[DFT-PBEsol] YCu4Ga2 (I4/mmm): elastic stiffness constant C33 = 234.1 GPa, elastic stiffness constant C44 = 42.90 GPa, polycrystalline Poisson's ratio ν (Hill average) = 0.318, longitudinal wave velocity of the polycrystalline aggregate = 4.852 km/s, transverse elastic wave velocity in the polycrystal = 2.506 km/s, Debye temperature derived from elastic moduli = 343.5 K
[SevenNet-0 (machine-learned potential)] NaLiAu2F8 (C2/m), +2.4% biaxial strain in the (001) plane: lowest ω_opt(Γ) (< 0 if imaginary) = -77.38 1/cm
[DFT-PBEsol] CaGe2O5 (P-1), +2% biaxial strain in the (100) plane, other dimensions held: average of the two in-plane principal stresses (tension taken as positive) = 6.225 GPa
[DFT-HSE06] La2ZrTaGe2 (Immm): theoretical VBM–CBM gap = 0.00 eV